Simulation summary

Task: estimate the DFT-r2SCAN result for Al$_{3}$N$_{8}$Ta$_{3}$ (#174).
Answer: mean electron mass 0.84 electron masses

Q: What does optB86b-vdW give for C$_{3}$GeSi$_{2}$ (#12)?
A: The density of states within about 0.4 eV of the Fermi level is 0.174 states/eV per atom.

Q: What does DFT-PBEsol give for TaNb5N6 (Pmm2) (-0.5% biaxial strain in the (100) plane)?
A: The volume is 11 Å³ per atom.

Q: What does DFT (LDA) give for lithium hexafluoroarsenate(V) (#148)?
A: The volume is 10 Å³ per atom.

Task: estimate the SevenNet-l3i5 (machine-learned potential) result for FePb$_{2}$S$_{6}$Sr (#121).
Answer: volume 27 Å³ per atom

Q: What does DFT-PBE give for N$_{5}$VW$_{4}$ (#187) ((0001) in-plane biaxial strain of -2.25%)?
A: The density of states within about 0.2 eV of the Fermi level is 0.445 states/eV per atom, the energy relative to the unstrained cell is 22.47 meV/atom and the mean in-plane stress, positive in tension is -16.50 GPa.

Q: What does SevenNet-l3i5+D3(BJ) (machine-learned potential) give for wurtzite carborundum (from an initial WZ structure)?
A: The elastic constant C44 is 102.9 GPa, the Poisson's ratio (Hill average) is 0.268, the Vickers hardness (empirical estimate) is 18.52 GPa, the longitudinal speed of sound in a polycrystal is 10.93 km/s, the transverse speed of sound in a polycrystal is 6.155 km/s and the elastic Debye temperature is 937.6 K.
Experimentally, SiC (3C, F-43m) has a Debye temperature of 1200 K (300 K). Experimentally, SiC (6H, P63mc) has a Poisson's ratio of 0.17. Experimentally, SiC (phase not stated) has a Vickers hardness of 2600 kgf/mm², a longitudinal speed of sound of 11.94 km/s (typical polycrystalline ceramic, density 3.16 g/cm3) and a transverse speed of sound of 7.5 km/s (ceramic, 298 K, hot-pressed).

Task: estimate the MACE-MPA-0 (machine-learned potential) result for Cd2Zn3O5 (R3m).
Answer: energy of formation -1.4 eV per atom

Task: estimate the DFT-PBEsol result for monoclinic ClKO$_{3}$ (remark: doubtful).
Answer: hole mass (harmonic mean over directions) 6.135 m_e

Q: What does PET-MAD-S 1.6 (machine-learned potential) give for Cl$_{4}$F$_{2}$K$_{3}$Sc (#139)?
A: The volume is 36 Å³ per atom.

Q: What does DFT-PBEsol give for HfN$_{8}$Si$_{5}$ (#82) (under uniaxial strain of +1.6% in the [001] direction)?
A: The energy relative to the unstrained cell is 1.075 meV/atom and the uniaxial stress, positive in tension is 2.114 GPa.

Task: estimate the PBE+D3(BJ) result for AlB3N4 (Imm2).
Answer: calculated smallest direct gap 2.654 eV

Q: What does rev-vdW-DF2 give for GeNi$_{3}$O$_{4}$ (#8) (under uniaxial strain of -2% in the [001] direction)?
A: The longest distance from O to its first shell of neighbours is 2.393 Å and the mean transverse strain is 0.706 %.

Task: estimate the WC result for ordered Ta$_{0.5}$Nb$_{0.5}$N (#59) (remark: doubtful: it includes the strain energy of another functional's geometry).
Answer: energy of formation -1.1 eV per atom

Q: What does DFT-PBEsol give for Al$_{3}$Ga$_{3}$N$_{5}$P (#8) ((001) in-plane biaxial strain of -1.5%)?
A: The volume is 12 Å³ per atom.

Q: What does MACE-MPA-0+D3(BJ) (machine-learned potential) give for LaScO3 (P3m1)?
A: The lowest optical phonon at the zone centre (negative if imaginary) is 123.2 cm⁻¹.